Computed values

crystal  symmetry  functional  formation enthalpy [eV atom⁻¹]  experiment
Si2O(BO3)2  P-3  r2SCAN  -2.8  -
Np4As2Te  I-42d  PBE  -0.5  -
Rb2Ca9Se9  I4/mmm  r2SCAN  -2.0  -
TiZn2  P63/mmc  PBE  -0.2  -
TiBr₂Cl  #2  r2SCAN+rVV10  -1.6  -
Li₂CuCr₂O₈  #2  r2SCAN  -1.8  -
La2NiTiO6  P21/c  r2SCAN  -3.2  -
LaRu₄B₄  #86  PBE  -0.5  -
IO₂  #14  r2SCAN+rVV10  -0.2  -
BaSrH2Cl2  P4/nmm  HSE06  -1.7  -
Sc₅NiSi₂  #63  r2SCAN  -0.6  -
NaEuIr4P4  P4/mmm  r2SCAN  -0.8  -
Ca₅Fe₃O₁₀  #123  r2SCAN  -2.5  -
BaSn₄AsTe₄  #166  r2SCAN  -0.5  -
L21 LuAu₂In  -  r2SCAN  -0.7  -
LiB₃O₅  #33  r2SCAN  -2.5  LiB3O5 (orthorhombic, Pna21): formation enthalpy = -2335.9 kJ/mol, or -2.69 eV/atom (298 K)
Lu₃AuAl₅  #189  r2SCAN  -0.6  -
CdMn₄O₅  #82  r2SCAN+U  -1.8  -
BeGaBS₄  #82  HSEsol  -0.8  -
V₂H  #164  r2SCAN  0.0  -
ZnCo₄O₅  #82  r2SCAN  -1.2  -
Li₃BaCuSe₃  #51  r2SCAN+rVV10  -1.4  -
Co₂V₂O₇  #12  PBE  -1.7  -
CrB₃O₆  #72  PBE  -2.3  -
VRe₃  #223  PBE  0.0  -
ZnCoF₆  #148  r2SCAN+U  -2.1  -
Ca₂Ni₃Ge₂  #166  r2SCAN  -0.2  -
NaPt₂AlO₆  #12  r2SCAN+rVV10  -1.5  -
LiCoP₃O₉  #4  r2SCAN+U  -2.3  -
VRhPt  #63  r2SCAN  -0.5  -
Fe₂TiO₅  #2  r2SCAN+U  -2.3  Fe2TiO5 (pseudobrookite, Cmcm): formation enthalpy = -1753.5 kJ/mol (298 K)
SrZn₂Sn₂  #129  r2SCAN  -0.4  -